Computed values

compound	symmetry	method	result
ZnIr3RhB3	#47	r²SCAN	plasma frequency 5.12 eV; rms Fermi velocity 6.27 ×10⁵ m/s; resistivity times mean free path 12.6 ×10⁻¹⁶ Ω m²; lowest plasma frequency 3.64 eV; highest plasma frequency 6.04 eV; resistivity times mean free path along best axis 9.08 ×10⁻¹⁶ Ω m²
Ba5GeBr5	C2/m	r2SCAN+rVV10	mean Bader basin volume (Ba) 30.7 Å³; mean Bader basin volume (Ge) 51.8 Å³; mean Bader basin volume (Br) 44.1 Å³